At the PBE level, the (110) ordered Zr0.5Ti0.5GeSi surface (F222, No. 22) (11.0 Å thin film) shows a mean density of states in a window of roughly ±0.2 eV centred on E_F of 0.495 states/eV per atom.

At the r2SCAN level, TiNbVN3 (C2, No. 5) shows a lattice parameter a of 5.208 Å, a unit-cell parameter b of 9.104 Å, a c of 2.998 Å, a D_calc of 6.676 g/cm^3, an average nearest-neighbor distance of 2.089 Å and an average nearest-neighbor distance around Nb (CN = 6) of 2.171 Å.

At the r2SCAN level, the (11-20) ordered Ga0.2Al0.8P0.2Sb0.8 surface (R3m, No. 160) (8.5 Å thin film) shows an EA of 4.17 eV.

According to PBEsol, the (11-20) θ-tantalum mononitride surface (10.2 Å thin film) has a surface energy of 3.46 J m⁻².